Mg3Zn5O8 (R3m, No. 160), neutral O vacancy (site 3 of 8), 48-atom host supercell, chemical potentials taken from the elemental phases; HSE06 (remark: doubtful: it includes the strain energy of another functional's geometry); formation energy 6.42 eV
Hf2CSn (R-3m), neutral C vacancy, 28-atom cell, from the pure elements; PET-OMat-S (machine-learned potential); formation energy 3.27 eV
MgZn3Se4 (P-43m, No. 215), neutral Mg vacancy, 32-atom host supercell, chemical potentials taken from the elemental phases; r2SCAN; formation energy 5.08 eV
Pb5S4Te (Immm), neutral S vacancy (site 2 of 2), 30-atom cell, from the pure elements; PET-MAD-S 1.6 (machine-learned potential); formation energy 2.84 eV
Hg2SiTe4 (I-42m, No. 121), neutral Hg-on-Si antisite defect, 35-atom host supercell, chemical potentials taken from the elemental phases; PET-OMAD-S (machine-learned potential); formation energy 0.67 eV
NbRuGe (P-6m2, No. 187), neutral Ru-on-Nb antisite defect, 36-atom host supercell, chemical potentials taken from the elemental phases; vdW-DF3-opt2 (remark: doubtful: it includes the strain energy of another functional's geometry); formation energy 1.03 eV
Sc3Ir2Sn (P4/mmm, No. 123), neutral O interstitial, 24-atom host supercell, chemical potentials taken from the elemental phases; optPBE-vdW (remark: doubtful: it includes the strain energy of another functional's geometry); formation energy -3.42 eV
InAl7P4As4 (Pm), neutral As interstitial, 32-atom cell, from the pure elements; r²SCAN+rVV10; formation energy 3.51 eV
zinc-blende BN, neutral native N interstitial, supercell size: 54 atoms, chemical potential limit: B-rich; SevenNet-l3i5 (machine-learned potential); formation energy 9.63 eV
Fe3Pt2Ni3 (P4mm, No. 99), neutral H interstitial, 32-atom host supercell, chemical potentials taken from the elemental phases; r²SCAN+rVV10 (remark: doubtful: it includes the strain energy of another functional's geometry); formation energy 0.14 eV
LaScNiP2 (P63mc, No. 186), neutral La-on-Sc antisite defect, 30-atom host supercell, chemical potentials taken from the elemental phases; r2SCAN; formation energy 1.32 eV
ScIn2S4 (Imma, No. 74), neutral S vacancy (next to 2 In and 2 Sc), 28-atom host supercell, chemical potentials taken from the elemental phases; LDA (remark: doubtful: it includes the strain energy of another functional's geometry); formation energy 2.32 eV
SrCa2YSe4 (P2/m, No. 10), neutral Sr vacancy, 32-atom host supercell, chemical potentials taken from the elemental phases; MS-B86bl (remark: doubtful: it includes the strain energy of another functional's geometry); formation energy 1.27 eV
MgCd3Te4 (I-42m, No. 121), neutral Cd vacancy (site 2 of 2), 32-atom host supercell, chemical potentials taken from the elemental phases; PET-OMat-S (machine-learned potential); formation energy 2.49 eV
Ca4MgAg (P4/mmm, No. 123), neutral native Ca interstitial, 24-atom host supercell, chemical potentials taken from the elemental phases; HSE06 (remark: doubtful: it includes the strain energy of another functional's geometry); formation energy 2.28 eV
La2Rh4InSn3 (P-4m2), neutral Rh vacancy (site 3 of 3), 30-atom cell, from the pure elements; HSE06 (remark: doubtful: it includes the strain energy of another functional's geometry); formation energy 1.35 eV
Sn2S3Te, neutral S vacancy (site 1 of 2) in a sheet, 36-atom host supercell, chemical potentials taken from the elemental phases; r2SCAN; formation energy 1.63 eV
LaYO3 (P-6m2, No. 187), neutral La vacancy, 30-atom host supercell, chemical potentials taken from the elemental phases; vdW-DF2 (remark: doubtful: it includes the strain energy of another functional's geometry); formation energy 9.32 eV
RuFe2Al3 (P4/mmm, No. 123), neutral Ru-on-Al antisite defect (8-fold site), 24-atom host supercell, chemical potentials taken from the elemental phases; r2SCAN; formation energy 0.56 eV
CuInGa4Se8 (P-42m, No. 111), neutral native Ga interstitial, 28-atom host supercell, chemical potentials taken from the elemental phases; r2SCAN; formation energy 2.31 eV
AuInSn (Cm, No. 8), neutral native Sn interstitial, 36-atom host supercell, chemical potentials taken from the elemental phases; r2SCAN; formation energy 1.95 eV
MgScAu2Si2 (P-6m2), neutral Au-on-Sc antisite, 24-atom cell, from the pure elements; PET-OMat-S (machine-learned potential); formation energy 2.79 eV
LaPtSb (P63mc), neutral La interstitial, 24-atom cell, from the pure elements; HSE06 (remark: doubtful: it includes the strain energy of another functional's geometry); formation energy 3.18 eV
Ti3Bi (C2, No. 5), neutral Ti vacancy (8-fold site), supercell size: 32 atoms, chemical potential limit: Ti-rich; r2SCAN; formation energy 1.01 eV